Simulation summary

Formula, Symmetry, Case, Theory, Result, measured
KBaCuSnSe4, "I222, #23", -, DFT-r2SCAN, density 5.18 g/cm³; energy above competing phases 76 meV/atom; cohesive energy 3.58 eV/atom, -
Nb4Se9I4, "P4/nmm, #129", -, r²SCAN+rVV10, density 5.00 g/cm³; energy above competing phases 85 meV/atom; cohesive energy 4.05 eV/atom, -
LiAlC, "F-43m, #216", -, DFT-r2SCAN, density 2.60 g/cm³; energy above competing phases 30 meV/atom; cohesive energy 4.46 eV/atom, -
Magnéli phase Ti6O11, "P-1, #2", -, r²SCAN+U, density 4.24 g/cm³; energy above competing phases 4 meV/atom, -
La3Au8Ga3, C2/m, -, DFT-r2SCAN, density 12.36 g/cm³; energy above competing phases 22 meV/atom; cohesive energy 4.12 eV/atom; states at Fermi level 0.46 per eV per atom, -
Ba2Ge2Te, "I-42d, #122", -, r²SCAN+rVV10, density 4.57 g/cm³; energy above competing phases 193 meV/atom; cohesive energy 4.05 eV/atom, -
Ti2MnFe, "Fm-3m, #225", NSP calculation, DFT-r2SCAN, density 6.70 g/cm³; cohesive energy 4.45 eV/atom; states at Fermi level 1.08 per eV per atom, -
Ag6BiO8(CO3), "Imm2, #44", -, r²SCAN+rVV10, density 7.05 g/cm³; energy above competing phases 28 meV/atom; cohesive energy 3.72 eV/atom; states at Fermi level 0.48 per eV per atom, -
ZrCo2Be2, "C2/m, #12", NSP calculation, DFT-r2SCAN, density 6.52 g/cm³; cohesive energy 4.67 eV/atom; states at Fermi level 0.55 per eV per atom, -
Y3AsTe3, "I4132, #214", -, r²SCAN+rVV10, density 5.52 g/cm³; energy above competing phases 17 meV/atom; cohesive energy 5.08 eV/atom, -
scheelite-type barium tungstate, "I41/a, #88", -, DFT-r2SCAN, density 6.33 g/cm³; energy above competing phases -91 meV/atom; cohesive energy 6.44 eV/atom, density 6.35 g/cm³ (tetragonal)
Tl2ThTe3, "C2/m, #12", -, DFT-r2SCAN, density 7.45 g/cm³; energy above competing phases -38 meV/atom; cohesive energy 3.79 eV/atom, -
Zr3Ta6PbSnC7, "P3m1, #156", -, DFT-r2SCAN, density 11.57 g/cm³; energy above competing phases 55 meV/atom; cohesive energy 7.60 eV/atom; states at Fermi level 0.23 per eV per atom, -
niobium arsenide (NbAs), "P4/nmm, #129", -, DFT-r2SCAN, density 7.97 g/cm³; cohesive energy 5.27 eV/atom; states at Fermi level 0.403 per eV per atom, "NbAs (tetragonal, I41md): density 7.93 g/cm³"
Cs2TeBr2F4, "P-1, #2", -, DFT-r2SCAN, density 4.02 g/cm³; energy above competing phases 32 meV/atom; cohesive energy 3.28 eV/atom, -
Li2AgIn4Rh5F30, P-3, -, DFT-r2SCAN, density 5.12 g/cm³; cohesive energy 3.91 eV/atom, -